Q: What does a mean-field microkinetic model on rev-vdW-DF2 (worse than guessing on published processes) give for thermal ALD of Ru on Ru(0001) from Ru3(CO)12, then HCHO (doses: 10 Pa for 2 s then 100 Pa for 10 s, with 5 s purges) (remark: this model missed its lab check; the model has no sink for the precursor's carbon, so any that stays limits growth; unlimited, CVD-like growth from an endless supply of gas, with solid C favoured)?
A: The net Ru loading per cycle at T = 100 °C is 1.7 atoms/nm², the net Ru loading per cycle at T = 200 °C is 1100 atoms/nm² and the net Ru loading per cycle at T = 400 °C is 180 atoms/nm².